First-principles data

| crystal | symmetry | case | method | remark | result |
|---|---|---|---|---|---|
| La-Pd-Pt-Ga compound La₂Pd₄Pt₂Ga | C2/m | - | HSE06 | - | DOS near EF (about ±0.4 eV) 0.280 states/eV per atom |
| (112̄0) ordered Sc₀.₅In₀.₅N surface | P3m1 | 7.1 Å thick | r2SCAN+D3(BJ)-ATM | - | computed E_gap 1.44 eV |
| Ag-In compound Ag₂In₃ | P4/mbm | (100) facet, 11.2 Å thick | mBEEF | doubtful: it includes the strain energy of another functional's geometry | surface formation energy 0.39 J m⁻² |
| cesium potassium iodide (Cs₂KI₃) | P3̄m1 | (112̄0) facet, 10.5 Å thick | PBEsol | - | ionization potential 5.27 eV |
| HgMg₂S₂Se | Cm | - | PBEsol | - | ΘD (elastic) 215.5 K |
| SrPbScBiO₆ | R3 | - | r2SCAN | - | volume 14.1 Å3/atom |
| thallium mercury chloride (TlHgCl₃) | Pnma | (010) facet, 4.3 Å thick | HISS | - | CBM depth below vacuum 3.36 eV |
| CeCr₂CSi₂ | P4/mmm | neutral Si_C defect, pure-element reservoirs, 24-atom supercell | HSE06 | doubtful: it includes the strain energy of another functional's geometry | ΔEf 1.56 eV |